Simulation summary

| formula | symmetry | theory | calculated band gap [eV] |
|---|---|---|---|
| Li4Ca4Sb3As | Pm | HSE06 hybrid DFT | 1.4 |
| LiCu3SiSe4 | Pnma | HSE06 hybrid DFT | 1.7 |
| tetragonal In4AsSe3 | I4/mmm | r2SCAN+rVV10 | 0.0 |
| tetragonal Ca8Sb4H2IBr | I422 | r2SCAN meta-GGA | 0.6 |
| Mg7Cd5O12 | P-3m1 | DD-r2SCANH with spin-orbit coupling | 2.6 |
| Cd16Zn15InPTe31 | Cm | HSEsol | 1.6 |
| orthorhombic lanthanum oxide nitrate | Pcca | HSE06 hybrid DFT | 4.8 |
| monoclinic K2CaZrTe4 | P2/m | r2SCAN+rVV10 | 0.4 |